DFT results

Compound  Case  Theory  Remark  Result
amorphous phase of In-Ga-Zn-O with 4:1:1 cation stoichiometry  In atom (bonded to 5 O; to 6 O without the defect; 2.36 Å from the defect) at an O vacancy (charge +2; the missing O was bonded to 3 In and 1 Zn; nearest metals In at 2.4 Å, In at 2.4 Å, In at 2.5 Å, Zn at 2.5 Å and Zn at 3.2 Å)  r²SCAN  such values missed their lab check, which had only other elements; a learned potential made the glass  quadrupole coupling constant C_Q of ¹¹⁵In 281 MHz; EFG asymmetry parameter η 0.64
amorphous phase of In-Ga-Zn-O with 4:2:3 cation stoichiometry  In atom (bonded to 5 O; 3.70 Å from the defect) at interstitial H (charge -1; as a hydroxyl; nearest metals Ga at 2.3 Å, Zn at 2.5 Å, Zn at 2.5 Å, Zn at 2.5 Å and Ga at 2.6 Å)  LAK on r2SCAN geometries  such values missed their lab check, which had only other elements; a learned potential made the glass; it may ionize in a larger cell; metals trap two of the electrons, and in HSE06 such forms are almost never as stable as charge +1  quadrupole coupling constant C_Q of ¹¹⁵In -231 MHz
low-density a-InGaZnO4 model with ρ = 5.53 g·cm⁻³  In atom (bonded to 6 O; 3.89 Å from the defect) at an O vacancy (charge +2; the missing O was bonded to 2 In and 1 Zn; nearest metals In at 2.2 Å, In at 2.4 Å, Zn at 2.6 Å, Zn at 3.7 Å and Zn at 3.7 Å)  r²SCAN  such values missed their lab check, which had only other elements; a learned potential made the glass  quadrupole coupling constant C_Q of ¹¹⁵In -101 MHz; EFG asymmetry parameter η 0.28
amorphous In-Ga-Zn oxide (In:Ga:Zn = 1:1:2)  In atom (bonded to 6 O; 3.99 Å from the defect) at interstitial H (charge -1; as H on metal; nearest metals Ga at 1.6 Å, Zn at 1.9 Å, Zn at 2.3 Å, In at 3.0 Å and Zn at 3.2 Å)  r²SCAN  such values missed their lab check, which had only other elements; a learned potential made the glass; usually not the lowest form at this charge; includes a lasting rearrangement of the glass; the sign means little, as η is near 1  quadrupole coupling constant C_Q of ¹¹⁵In 223 MHz; EFG asymmetry parameter η 0.90
In-Zn-O in the amorphous phase (In:Zn at. ratio 1:1)  In atom (bonded to 6 O; 3.02 Å from the defect) at interstitial H (charge -1; as H on metal; nearest metals In at 1.8 Å, In at 2.0 Å, In at 2.9 Å, In at 2.9 Å and In at 3.0 Å)  r²SCAN  such values missed their lab check, which had only other elements; a learned potential made the glass; usually not the lowest form at this charge  quadrupole coupling constant C_Q of ¹¹⁵In -200 MHz; EFG asymmetry parameter η 0.69
amorphous In-Ga oxide (In:Ga = 3:1)  In atom (bonded to 5 O; 2.70 Å from the defect) at interstitial H (charge -1; as a hydroxyl; nearest metals In at 2.7 Å, In at 2.7 Å, In at 2.7 Å, In at 2.8 Å and In at 2.9 Å)  LAK on r2SCAN geometries  such values missed their lab check, which had only other elements; a learned potential made the glass; it may ionize in a larger cell; metals trap two of the electrons, and in HSE06 such forms are almost never as stable as charge +1  quadrupole coupling constant C_Q of ¹¹⁵In -330 MHz
In-Zn-O in the amorphous phase (In:Zn at. ratio 1:3)  In atom (bonded to 5 O at 2.07 to 2.17 Å), defect-free quenched configuration #2  LAK on r2SCAN geometries  such values missed their lab check, which had only other elements; a learned potential made the glass  quadrupole coupling constant C_Q of ¹¹⁵In -140 MHz
amorphous phase of In-Ga-Zn-O with 5:1:6 cation stoichiometry  In atom (bonded to 5 O at 2.08 to 2.26 Å), defect-free quenched configuration #4  HSE06 on r2SCAN geometries  such values missed their lab check, which had only other elements; a learned potential made the glass; the sign means little, as η is near 1  quadrupole coupling constant C_Q of ¹¹⁵In 143 MHz
amorphous phase of In-Ga-Zn-O with 3:1:2 cation stoichiometry  In atom (bonded to 4 O; 3.89 Å from the defect) at interstitial H (charge -1; as a hydroxyl; nearest metals Zn at 2.5 Å, Ga at 2.6 Å, Zn at 2.6 Å, Zn at 2.6 Å and In at 2.7 Å)  LAK on r2SCAN geometries  such values missed their lab check, which had only other elements; a learned potential made the glass; it may ionize in a larger cell; metals trap two of the electrons, and in HSE06 such forms are almost never as stable as charge +1; includes a lasting rearrangement of the glass; the sign means little, as η is near 1  quadrupole coupling constant C_Q of ¹¹⁵In 278 MHz
In-Ga-O in the amorphous phase (In:Ga at. ratio 1:1)  In atom (bonded to 5 O; to 6 O without the defect; 2.03 Å from the defect) at an O vacancy (charge 0; the missing O was bonded to 2 In and 1 Ga; nearest metals Ga at 1.7 Å, In at 1.9 Å, In at 2.0 Å, Ga at 3.7 Å and In at 3.7 Å)  r²SCAN  such values missed their lab check, which had only other elements; a learned potential made the glass; the structure isn't a minimum in HSE06  quadrupole coupling constant C_Q of ¹¹⁵In 64 MHz; EFG asymmetry parameter η 0.19
amorphous phase of In-Ga-Zn-O with 2:3:1 cation stoichiometry  In atom (bonded to 6 O at 2.04 to 2.33 Å), defect-free quenched configuration #1  r2SCAN with semicore states  such values missed their lab check, which had only other elements; a learned potential made the glass; the sign means little, as η is near 1  quadrupole coupling constant C_Q of ¹¹⁵In -180 MHz
amorphous phase of In-Ga-Zn-O with 2:1:2 cation stoichiometry  In atom (neighbours O at 2.03, 2.04, 2.10, 2.22 and 2.53 Å; nearest metal Zn at 3.04 Å; 2.27 Å from the defect) at an O vacancy (charge +2; the missing O was bonded to 2 In and 2 Zn; nearest metals Zn at 1.8 Å, In at 2.3 Å, Zn at 2.9 Å, In at 2.9 Å and Zn at 3.2 Å)  HSE06 on r2SCAN geometries  such values missed their lab check, which had only other elements; a learned potential made the glass  quadrupole coupling constant C_Q of ¹¹⁵In -404 MHz; EFG asymmetry parameter η 0.53
amorphous phase of In-Ga-Zn-O with 5:1:3 cation stoichiometry  In atom (bonded to 5 O at 2.07 to 2.20 Å), defect-free quenched configuration #3  HSE06 on r2SCAN geometries  such values missed their lab check, which had only other elements; a learned potential made the glass  quadrupole coupling constant C_Q of ¹¹⁵In -227 MHz
amorphous phase of In-Ga-Zn-O with 2:1:1 cation stoichiometry  In atom (bonded to 5 O at 2.06 to 2.24 Å), defect-free quenched configuration #7  r²SCAN  such values missed their lab check, which had only other elements; a learned potential made the glass  quadrupole coupling constant C_Q of ¹¹⁵In 150 MHz; EFG asymmetry parameter η 0.71
In-Ga-O in the amorphous phase (In:Ga at. ratio 2:1)  In atom (with a share of the trapped electrons; neighbours O at 2.07, 2.18, 2.27 and 2.62 Å; nearest metal In at 2.78 Å; 2.53 Å from the defect) at interstitial H (charge -1; as a hydroxyl; nearest metals Ga at 2.4 Å, In at 2.5 Å, Ga at 2.6 Å, In at 2.6 Å and In at 2.7 Å)  LAK on r2SCAN geometries  such values missed their lab check, which had only other elements; a learned potential made the glass; metals trap two of the electrons, and in HSE06 such forms are almost never as stable as charge +1  quadrupole coupling constant C_Q of ¹¹⁵In -428 MHz; EFG asymmetry parameter η 0.41
amorphous phase of In-Ga-Zn-O with 1:3:2 cation stoichiometry  In atom (bonded to 5 O; 4.00 Å from the defect) at an O vacancy holding one H (charge +1; as H on metal; the missing O was bonded to 2 In, 1 Ga and 1 Zn; nearest metals Ga at 1.7 Å, In at 2.1 Å, In at 2.6 Å, Zn at 2.6 Å and Ga at 3.7 Å)  r²SCAN  such values missed their lab check, which had only other elements; a learned potential made the glass  quadrupole coupling constant C_Q of ¹¹⁵In -100 MHz; EFG asymmetry parameter η 0.09